Relaxed structures from a DFT study of the gas-phase protolysis AlH(CH3)(OH) + H2O → AlH(OH)2 + CH4

They can include metastable forms and fragments. Learned potentials proposed many of the starting structures.

A free molecule (1 Al, 1 C, 5 H and 1 O atoms, singlet), relaxed in ωB97X-D3(BJ):
8
pbc="F F F"
Al 0.265 -0.351 0.577
C -0.915 0.256 -0.837
H -0.423 0.976 -1.511
H -1.813 0.743 -0.419
H -1.275 -0.591 -1.446
H -0.142 -1.429 1.67
O 1.831 0.32 0.647
H 2.471 0.077 1.319

The reactants' complex (1 Al, 1 C, 7 H and 2 O atoms, singlet), relaxed in ωB97X-D3(BJ):
11
pbc="F F F"
Al 0.101 -0.498 0.317
C -0.497 -0.417 -1.541
H -0.21 0.527 -2.036
H -1.594 -0.51 -1.617
H -0.07 -1.241 -2.141
H -0.479 -1.613 1.307
O 1.692 0.114 0.71
H 2.421 0.131 0.089
O -0.604 1.13 1.283
H -1.043 0.904 2.116
H 0.282 1.474 1.513
